Simulation summary

When ordered Sn0.125Ge0.625Si0.25 in P3m1, No. 156 is calculated with DFT (PBEsol) (remark: metallic, and in good metals electrons carry most of the heat; the lattice part leaves out scattering by electrons, so may be too high), the frequency of the lowest Γ-point optical mode (negative values denote imaginary frequencies) is 41.10 cm-1, the average lattice thermal conductivity at 300 K is 20.45 W/m·K, the lattice thermal conductivity perpendicular to the c axis at 300 K is 24.41 W/m·K, the c-axis lattice thermal conductivity at 300 K is 12.52 W/m·K and the Tr(κL)/3 at 300 K with zero isotopic mass variance is 22.32 W/m·K.
When BiNa3Se4 in I-42m, No. 121 is calculated with r2SCAN meta-GGA, the frequency of the lowest Γ-point optical mode (negative values denote imaginary frequencies) is 35.16 cm-1.
We ran HSE06 hybrid DFT on ZnCuAuTa in F-43m, No. 216 and found that its frequency of the lowest Γ-point optical mode (negative values denote imaginary frequencies) is 121.4 cm-1.
We ran r2SCAN meta-GGA on SnGaAu2Sr in Imm2, No. 44 and found that its frequency of the lowest Γ-point optical mode (negative values denote imaginary frequencies) is 38.42 cm-1.
We ran MACE-MPA-0 (machine-learned potential) on CuFe2V in I-4m2, No. 119 and found that its frequency of the lowest Γ-point optical mode (negative values denote imaginary frequencies) is 125.7 cm-1.
When Ca3S2BrCl in Cm, No. 8 is calculated with PET-OMat-S (machine-learned potential), the frequency of the lowest Γ-point optical mode (negative values denote imaginary frequencies) is 77.34 cm-1.
When Mo2Ta3 in R-3m, No. 166 is calculated with HISS, the frequency of the lowest Γ-point optical mode (negative values denote imaginary frequencies) is 140.7 cm-1.
When MgY2SnO6 in R-3 is calculated with r2SCAN meta-GGA, the frequency of the lowest Γ-point optical mode (negative values denote imaginary frequencies) is 139.5 cm-1, the average ε∞ is 3.825, the n∞ (orientational average) is 1.956 and the optical birefringence (extraordinary minus ordinary) is -0.032.